Simulation summary

BaSbO₂Cl in Cmcm, F_O center / HSE (remark: further charges may be stable) / transition level ε(+1/−1) measured from the VBM: 2.82 eV / transition level ε(+1/−1) measured down from the CBM: 1.16 eV
α-quartz silica, Mg_Si center / HSE (remark: the host may rearrange around Mg_Si(0)) / transition level ε(0/−1) measured from the VBM: 2.14 eV / transition level ε(0/−1) measured down from the CBM: 5.65 eV
sodium monophosphide in P2₁2₁2₁, O_P center, crystallographic site 4a located at 0.15, 0.18, 0.12 / HSE / transition level ε(+1/0) measured from the VBM: 0.32 eV / transition level ε(+1/0) measured down from the CBM: 1.23 eV / transition level ε(0/−1) measured from the VBM: 0.74 eV / transition level ε(0/−1) measured down from the CBM: 0.81 eV
zinc silicate phase II, Al_Si center / HSE (remark: further charges may be stable) / transition level ε(0/−1) measured from the VBM: 1.05 eV / transition level ε(0/−1) measured down from the CBM: 3.68 eV
t-zirconia, vanadium-on-Zr substitution / HSE / transition level ε(−2/−3) measured from the VBM: 5.70 eV / transition level ε(−2/−3) measured down from the CBM: 0.01 eV
stannite-type CZTS, Al_Sn center / r²SCAN with HSE06 band edges / transition level ε(0/−1) measured from the VBM: 0.07 eV / transition level ε(0/−1) measured down from the CBM: 1.08 eV
wurtzite AlN in P63mc, Co on Al's site / HSE / transition level ε(+1/0) measured from the VBM: 0.56 eV / transition level ε(+1/0) measured down from the CBM: 5.04 eV / transition level ε(0/−1) measured from the VBM: 2.03 eV / transition level ε(0/−1) measured down from the CBM: 3.57 eV / transition level ε(−1/−2) measured from the VBM: 5.51 eV / transition level ε(−1/−2) measured down from the CBM: 0.09 eV
TiAl₄O₈ in C2/m, Gd_Ti center / r²SCAN with HSE06 band edges (remark: further charges may be stable; 4f levels left out) / transition level ε(0/−1) measured from the VBM: 1.61 eV / transition level ε(0/−1) measured down from the CBM: 2.56 eV
CaGe₂O₅ in Pbam, Cl_O center, at (x, y, z) = (0.16, 0.06, 0), Wyckoff 4g / HSE (remark: further charges may be stable) / transition level ε(+1/0) measured from the VBM: 4.83 eV / transition level ε(+1/0) measured down from the CBM: 0.04 eV
4H-silicon carbide, Hᵢ center / r²SCAN / transition level ε(+1/−1) measured from the VBM: 1.34 eV
InCd₂AgSe₄ in I4̄2m, V_In center / HSE (remark: further charges may be stable) / transition level ε(+2/+1) measured from the VBM: 0.26 eV / transition level ε(+2/+1) measured down from the CBM: 0.93 eV / transition level ε(+1/0) measured from the VBM: 0.53 eV / transition level ε(+1/0) measured down from the CBM: 0.66 eV / transition level ε(0/−1) measured from the VBM: 0.63 eV / transition level ε(0/−1) measured down from the CBM: 0.57 eV
MgAl2O4 in Cmcm, Be on Al's site / HSE (remark: further charges may be stable) / transition level ε(+1/0) measured from the VBM: 0.37 eV / transition level ε(+1/0) measured down from the CBM: 6.74 eV / transition level ε(0/−1) measured from the VBM: 1.03 eV / transition level ε(0/−1) measured down from the CBM: 6.09 eV